Computed values

formula; method; remark; mixing enthalpy (reference states: Fe and Ni, both in space group Im-3m) [meV atom⁻¹]
D03 Fe3Ni; PBEsol; doubtful: the cell and its end members may not have kept one structure; 34.49